When NiTi3Te6 (R-3) is calculated with r²SCAN, the net magnetic moment μ is 0.01 μB per atom. When Na2Ni(CN)4·3H2O (No. 2) is calculated with HSE06, the computed Eg (direct) is 3.97 eV and the computed Eg^SOC is 3.96 eV.